{"compound": "In2PAs", "space_group": "P-4m2, no. 115", "method": "PW91", "formation energy [eV per atom]": -0.3}
{"compound": "ZrTiN2", "space_group": "Pmmn", "method": "DFT-PBE", "formation energy [eV per atom]": -1.6}
{"compound": "LaYGa2O6", "space_group": "P4/mmm", "method": "DFT-PBEsol", "formation energy [eV per atom]": -2.6}
{"compound": "NbTaSi2", "space_group": "Pmm2, no. 25", "method": "AM05", "remark": "doubtful: it includes the strain energy of another functional's geometry", "formation energy [eV per atom]": -0.4}
{"compound": "CoFeNi6", "space_group": "Fm-3m", "method": "PET-OMat-S (machine-learned potential)", "formation energy [eV per atom]": 0.0}
{"compound": "SrCaHf2O6", "space_group": "Fm-3m, no. 225", "method": "AM05", "remark": "doubtful: it includes the strain energy of another functional's geometry", "formation energy [eV per atom]": -3.4}
{"compound": "In5P3As2", "space_group": "R3m", "method": "r2SCAN+D4", "formation energy [eV per atom]": -0.4}
{"compound": "Al2Cu", "space_group": "P4/mmm", "method": "PBE+D3(BJ)", "remark": "doubtful: it includes the strain energy of another functional's geometry", "formation energy [eV per atom]": 0.0, "lab value": "Al2Cu (θ, I4/mcm): formation enthalpy -40.2 kJ/mol"}
{"compound": "CdZn4O5", "space_group": "Cm", "method": "DFT-PBEsol", "formation energy [eV per atom]": -1.4}
{"compound": "CsCd13", "space_group": "Fm-3c, no. 226", "method": "PET-OMat-S (machine-learned potential)", "formation energy [eV per atom]": -0.1}
{"compound": "CdGa2Bi2", "space_group": "Cmmm, no. 65", "method": "PBE+D3(BJ)", "formation energy [eV per atom]": 0.2}
{"compound": "wurtzite AlP", "method": "PET-MAD-S 1.6+D3(BJ) (machine-learned potential)", "formation energy [eV per atom]": -0.7, "lab value": "AlP (F-43m): formation enthalpy -166.5 kJ/mol (single crystal, 298 K)"}
{"compound": "K2AgTiF6", "space_group": "Fm-3m, no. 225", "method": "r2SCAN+rVV10", "remark": "doubtful: it includes the strain energy of another functional's geometry", "formation energy [eV per atom]": -2.9}
{"compound": "GeSi2N4", "space_group": "Imma, no. 74", "method": "DFT (LDA)", "remark": "doubtful: it includes the strain energy of another functional's geometry", "formation energy [eV per atom]": -1.0}
{"compound": "RbNaSe", "space_group": "Cmcm", "method": "WC", "formation energy [eV per atom]": -1.0}
{"compound": "PbCdTe2", "space_group": "R-3m, no. 166", "method": "DFT-PBEsol", "formation energy [eV per atom]": -0.3}